Zn3BeS4 (P-43m) was studied in DFT (PBEsol), where its elastic constant C44 equals 54.21 GPa, its Poisson's ratio from the Hill-averaged bulk and shear moduli equals 0.293, its speed of sound (longitudinal, polycrystalline) equals 5.942 km s⁻¹, its v_t (polycrystal) equals 3.214 km s⁻¹ and its θ_D from elastic constants equals 408.9 K. Within SOGGA11, ZnHg3PbTe5 (R3m) is found to have a computed band gap of 0.67 eV. TaMo4 (I4/m) (+1.2% biaxial strain in the (001) plane) was studied in r²SCAN+SOC, where its V/N equals 16.3 Å^3/atom. Within BEEF-vdW, In3CuSb2Te2 (P-4m2) (-3% uniaxial strain along [100]) is found to have a total energy per atom referenced to zero strain of 4.807 meV per atom and a σ (uniaxial, tension positive) of -1.494 GPa. Within MACE-MPA-0 (machine-learned potential), indium tantalate (Cmmm) is found to have a softest optical mode frequency at q = 0 (negative if unstable) of 53.18 cm⁻¹. Within DFT (PBEsol), PdCa3Ba (Pm-3m) is found to have a compression modulus of 25 GPa. ZrP2O6F2 (P-3m1) was studied in r²SCAN+D3(BJ) (remark: without LO-TO splitting), where its highest Γ-point phonon frequency equals 1157 cm⁻¹. Zn4SSe2Te (P4/mmm) was studied in DFT (r2SCAN), where its D_calc equals 6.149 g/cm^3, its average nearest-neighbor distance equals 2.536 Å, its a-axis lattice constant equals 3.810 Å, its lattice constant c equals 10.77 Å and its average distance from the Zn site to its 6 nearest neighbors equals 2.695 Å. Within hybrid DFT (HSE06), Pd2NiTi3Ge3 (Amm2) (+1.5% uniaxial strain along [100]) is found to have a V/N of 14.9 Å^3/atom. ZrCdSeO6 (P312) was studied in DFT (PBEsol) (remark: doubtful), where its hole eff. mass (directional harmonic avg.) equals 2.903 m₀. Within WC, ZnAg2 (I4/mmm) (+2.4% biaxial strain in the (100) plane, other dimensions held) is found to have an electronic density of states near the Fermi level (within about 0.2 eV) of 0.289 states/eV per atom and a mean Fermi velocity ⟨v_F⟩ of 11.43 10⁵ m/s. copper germanide (I4/mmm) was studied in WC, where its electronic density of states near the Fermi level (within about 0.2 eV) equals 0.260 states/eV per atom, its mean Fermi velocity ⟨v_F⟩ equals 8.559 10⁵ m/s and its relative energy vs. the Pm-3m polymorph equals -0.89 meV per atom.